Q: What does DFT (r2SCAN) give for Sn$_{3}$InLu$_{2}$O$_{6}$ (C2/m)?
A: The density of states within about 0.4 eV of the Fermi energy is 0.124 states/eV per atom.